Calculated properties

| formula | space group | theory | net magnetization [μB/atom] |
|---|---|---|---|
| TiCr2Al | Fm-3m | r2SCAN meta-GGA | 0.25 |